DFT results

Formula; Symmetry; System; Method; Remark; Result
Zr6NO2; No. 58; neutral N interstitial (N_i), 36-atom supercell; hybrid DFT (HSE06); -; near-Fermi-level density of states (DOS, window half-width ≈ 0.4 eV) 0.357 states/eV per atom
Ti2Ag5; No. 139; -; SevenNet-0 (machine-learned potential); -; bulk modulus K 95 GPa
TlMo2O2Cl7; No. 2; neutral Mo interstitial (Mo_i), 24-atom supercell; DFT-PBEsol; doubtful; cell spin magnetic moment 6 Bohr magnetons
CuGaOS (110) surface; No. 14; thickness t = 8.9 Å; r2SCAN+rVV10; -; conduction band minimum below the vacuum level 3.96 eV
Sc4Se3S; No. 65; B replacing Se (B_Se) (site 2 of 2), 1 out of 12; MACE-MPA-0 (machine-learned potential); -; substitution energy 1.24 eV
BaPdO3; C2/m; (010) surface, 5.6 Å film; hybrid DFT (HSE06); -; VBM depth below vacuum 5.66 eV
TaCo4Ag; No. 216; neutral interstitial O atom (O_i), 24-atom supercell; HISS; -; "near-Fermi-level density of states (DOS, window half-width ≈ 0.4 eV) 0.248 states/eV per atom; electron spin polarization in an energy window around EF 1.51 %; cell spin magnetic moment 25.84 Bohr magnetons; largest single-site spin moment (m_max) 2.102 Bohr magnetons"
CsRb4CuSb2; No. 166; -; DFT (r2SCAN); -; ΔH_mix relative to Cs5CuSb2 (R-3m) and Rb5CuSb2 (R-3m) -9.026 meV per atom
VPd3; Pm-3m; Y substituting for Pd, 1 in 24; MACE-MPA-0 (machine-learned potential); -; substitution energy 0.25 eV
La2NiCu3Si4; No. 115; Fe replacing Cu (Fe_Cu) (site 1 of 3), 1 out of 9; hybrid DFT (HSE06); -; "near-Fermi-level density of states (DOS, window half-width ≈ 0.4 eV) 0.288 states/eV per atom; electron spin polarization in an energy window around EF -4.27 %; cell spin magnetic moment 2.426 Bohr magnetons; largest single-site spin moment (m_max) 2.576 Bohr magnetons"
Zn3Cd3S2SeTe3; No. 8; -; DFT (r2SCAN); -; CBM effective mass 0.12 mₑ
VAlO3; No. 11; -; hybrid DFT (HSE06); not the ground state; min. internuclear distance 1.767 Å